Simulation summary

compound; symmetry; experiment; method; remark; result
Ac2NiO4; I4/mmm; -; r2SCAN+U+rVV10; -; "maximum atomic magnetic moment μ_max 1.61 μB; μ_0M_s 0.00 T; energetic preference for ferromagnetism over the lowest-lying alternative ordering -128 meV per magnetic atom"
LiNi2N; P4/mmm; -; r²SCAN; the magnetic order is undecided; "maximum atomic magnetic moment μ_max 0.57 μB; μ_0M_s 0.29 T; magnitude of the spin polarization at the Fermi level 36 %; energetic preference for ferromagnetism over the lowest-lying alternative ordering 1 meV per magnetic atom"
GdHg5; P6_322; -; r²SCAN; -; "maximum atomic magnetic moment μ_max 7.15 μB; μ_0M_s 0.00 T; magnitude of the spin polarization at the Fermi level 0.0 %; energetic preference for ferromagnetism over the lowest-lying alternative ordering -1 meV per magnetic atom"
La2CuFeO6; R-3; -; r2SCAN+U; -; "maximum atomic magnetic moment μ_max 3.76 μB; μ_0M_s 0.30 T; energetic preference for ferromagnetism over the lowest-lying alternative ordering 112 meV per magnetic atom"
Sr4FeO5; C2; -; r2SCAN+rVV10; -; "maximum atomic magnetic moment μ_max 3.29 μB; μ_0M_s 0.00 T; energetic preference for ferromagnetism over the lowest-lying alternative ordering -22 meV per magnetic atom"
ZrMn4P2; P4/nmm; -; r²SCAN; -; "maximum atomic magnetic moment μ_max 3.62 μB; μ_0M_s 0.00 T; magnitude of the spin polarization at the Fermi level 0.0 %"
Fe3Co; P4/mmm; Fe3Co (phase not stated): saturation magnetisation 2.504 T (298 K); r²SCAN; -; "maximum atomic magnetic moment μ_max 2.90 μB; μ_0M_s 2.50 T; magnitude of the spin polarization at the Fermi level 22 %"
LiGd4Zn; P4/mmm; -; PBE; -; "maximum atomic magnetic moment μ_max 7.32 μB; μ_0M_s 0.00 T; magnitude of the spin polarization at the Fermi level 0.0 %; energetic preference for ferromagnetism over the lowest-lying alternative ordering -4 meV per magnetic atom"
Fe4Co3As; Im-3m; -; r²SCAN; -; "maximum atomic magnetic moment μ_max 2.80 μB; μ_0M_s 2.07 T; magnitude of the spin polarization at the Fermi level 63 %; energetic preference for ferromagnetism over the lowest-lying alternative ordering 197 meV per magnetic atom"
vanadium(III) oxyfluoride (VOF); P4_12_12; -; r²SCAN; -; "maximum atomic magnetic moment μ_max 1.52 μB; μ_0M_s 0.71 T; energetic preference for ferromagnetism over the lowest-lying alternative ordering 36 meV per magnetic atom"
Zr4CoBe; I422; -; r²SCAN; the magnetic order is undecided; "maximum atomic magnetic moment μ_max 0.62 μB; μ_0M_s 0.02 T; magnitude of the spin polarization at the Fermi level 8 %; energetic preference for ferromagnetism over the lowest-lying alternative ordering 0.0 meV per magnetic atom"
Ni2Mn5O12; P-1; -; PBE; -; "maximum atomic magnetic moment μ_max 2.35 μB; μ_0M_s 0.00 T; energetic preference for ferromagnetism over the lowest-lying alternative ordering -101 meV per magnetic atom"
RbCoO2; Pna2_1; -; r2SCAN+U; -; "maximum atomic magnetic moment μ_max 2.70 μB; μ_0M_s 0.00 T; energetic preference for ferromagnetism over the lowest-lying alternative ordering -261 meV per magnetic atom"
CrReF7; I4mm; -; r2SCAN+U; -; "maximum atomic magnetic moment μ_max 2.31 μB; μ_0M_s 0.00 T; energetic preference for ferromagnetism over the lowest-lying alternative ordering -95 meV per magnetic atom"
iron sesquioxide (Fe2O3); C2; "Fe2O3 (α, R-3c): ordered moment 4.9 μB (for Fe); Fe2O3 (γ (maghemite, defect spinel), Fd-3m): saturation magnetisation 0.511 T"; r2SCAN+U; -; "maximum atomic magnetic moment μ_max 3.93 μB; μ_0M_s 0.00 T; energetic preference for ferromagnetism over the lowest-lying alternative ordering -260 meV per magnetic atom"
VZn; Pm-3m; -; PBE; -; "maximum atomic magnetic moment μ_max 1.19 μB; μ_0M_s 0.00 T; magnitude of the spin polarization at the Fermi level 0.0 %; energetic preference for ferromagnetism over the lowest-lying alternative ordering -16 meV per magnetic atom"
ZnNi3Mn5F18; P321; -; r2SCAN+U; -; "maximum atomic magnetic moment μ_max 4.26 μB; μ_0M_s 0.68 T; energetic preference for ferromagnetism over the lowest-lying alternative ordering -29 meV per magnetic atom"
LiCo2Se2; P4mm; -; r²SCAN; -; "maximum atomic magnetic moment μ_max 2.15 μB; μ_0M_s 0.00 T; magnitude of the spin polarization at the Fermi level 0.0 %; energetic preference for ferromagnetism over the lowest-lying alternative ordering -5.7 meV per magnetic atom"
ReP2H8I6; Fm-3m; -; r2SCAN+rVV10; -; "maximum atomic magnetic moment μ_max 2.13 μB; μ_0M_s 0.00 T; energetic preference for ferromagnetism over the lowest-lying alternative ordering -11 meV per magnetic atom"
Tl3Cr4O12; R3; -; r2SCAN+U; the magnetic order is undecided; "maximum atomic magnetic moment μ_max 2.42 μB; μ_0M_s 0.11 T; energetic preference for ferromagnetism over the lowest-lying alternative ordering 0.0 meV per magnetic atom"
CsCo2Cl5; P31m; -; r2SCAN+U+rVV10; -; "maximum atomic magnetic moment μ_max 2.54 μB; μ_0M_s 0.00 T; energetic preference for ferromagnetism over the lowest-lying alternative ordering -11 meV per magnetic atom"
Hf5CrTe2; I4/mcm; -; r2SCAN+rVV10; -; "maximum atomic magnetic moment μ_max 1.67 μB; μ_0M_s 0.00 T; magnitude of the spin polarization at the Fermi level 0.0 %; energetic preference for ferromagnetism over the lowest-lying alternative ordering -8.9 meV per magnetic atom"
Heusler Rh2MnSn; Fm-3m; saturation moment per atom 0.775 μB (L21, spontaneous magnetisation at 4.2 or 5 K); PBE; -; "maximum atomic magnetic moment μ_max 3.81 μB; μ_0M_s 0.90 T; magnitude of the spin polarization at the Fermi level 25 %; energetic preference for ferromagnetism over the lowest-lying alternative ordering 57 meV per magnetic atom"
Ni2FeGa; Fm-3m; Ni2FeGa (orthorhombic martensite): saturation moment per atom 0.792 μB (5 K); r²SCAN; -; "maximum atomic magnetic moment μ_max 3.09 μB; μ_0M_s 0.94 T; magnitude of the spin polarization at the Fermi level 61 %; energetic preference for ferromagnetism over the lowest-lying alternative ordering 49.2 meV per magnetic atom"
Li2FeO3; C2; -; r2SCAN+U; -; "maximum atomic magnetic moment μ_max 3.95 μB; μ_0M_s 0.00 T; energetic preference for ferromagnetism over the lowest-lying alternative ordering -9 meV per magnetic atom"
zirconium(III) chloride (ZrCl3); Cmcm; -; r2SCAN+D4; -; "maximum atomic magnetic moment μ_max 0.54 μB; μ_0M_s 0.12 T"
TaFe3; P63/mmc; -; r²SCAN; -; "maximum atomic magnetic moment μ_max 2.30 μB; μ_0M_s 1.27 T; magnitude of the spin polarization at the Fermi level 59 %; energetic preference for ferromagnetism over the lowest-lying alternative ordering 29 meV per magnetic atom"
MnCO3·H2O; P2_1/c; -; r2SCAN+U+rVV10; -; "maximum atomic magnetic moment μ_max 4.27 μB; μ_0M_s 0.00 T; energetic preference for ferromagnetism over the lowest-lying alternative ordering -9 meV per magnetic atom"
GdRhPb; P-62m; -; r²SCAN; -; "maximum atomic magnetic moment μ_max 7.08 μB; μ_0M_s 0.00 T; magnitude of the spin polarization at the Fermi level 0.0 %; energetic preference for ferromagnetism over the lowest-lying alternative ordering -1 meV per magnetic atom"
Sr2CoGaO5; Ima2; -; r²SCAN; the magnetic order is undecided; "maximum atomic magnetic moment μ_max 2.41 μB; μ_0M_s 0.00 T; magnitude of the spin polarization at the Fermi level 0.0 %; energetic preference for ferromagnetism over the lowest-lying alternative ordering -4 meV per magnetic atom"
CeAuSn; F-43m; -; r²SCAN; -; "maximum atomic magnetic moment μ_max 0.98 μB; μ_0M_s 0.00 T; energetic preference for ferromagnetism over the lowest-lying alternative ordering -3 meV per magnetic atom"
CrSF; Imma; -; PBE; -; "maximum atomic magnetic moment μ_max 2.68 μB; μ_0M_s 0.70 T; magnitude of the spin polarization at the Fermi level 100 %; energetic preference for ferromagnetism over the lowest-lying alternative ordering 5 meV per magnetic atom"